First-principles data

SiF₂ on an a-HfO₂ surface with an OH density of 6.7 nm⁻², coverage 0.84 per nm², intact / r²SCAN+rVV10 (remark: one small patch, and a learned potential made the glass) / shortest adsorbate–surface F–Hf distance: 2.45 angstrom / shortest adsorbate–surface Si–O distance: 1.79 angstrom / d_min(H···F) for O-H···F hydrogen bonds donated by the surface: 1.88 angstrom / largest-magnitude change in Si-F bond length on adsorption (signed): 0.124 angstrom